MoPtSe2Te2 (P-3m1) / r2SCAN+rVV10 / crystallographic density Dx: 8.112 g/cm3 / ⟨dNN⟩: 2.626 Å / a-axis lattice constant: 3.645 Å / c-axis lattice parameter: 12.53 Å / average nearest-neighbor distance at the 6-coordinate Mo site: 2.751 Å
AgAuCu3In (P-3m1), 100% unlike-species pairs, P-3m1 ordering / DFT-HSE06 (remark: doubtful: it includes the strain energy of another functional's geometry) / formation enthalpy: -0.05 eV/atom
Ba3Sr3Pb2SbGe3 (C2), -1% biaxial strain in the (010) plane / DFT-r2SCAN / density of states N(E) averaged over approximately EF ± 0.4 eV: 0.486 states/eV per atom / strain energy Es: 1.610 meV/atom / mean in-plane stress σ∥ (positive = tensile): -0.777 GPa
SrO2 (I4/mmm), +2% uniaxial strain along [100], other dimensions held / DFT-HSE06 / ⟨dNN⟩: 1.849 Å / shortest bond length from Sr to its first coordination sphere: 2.613 Å / longest Sr bond length in the first coordination shell: 2.632 Å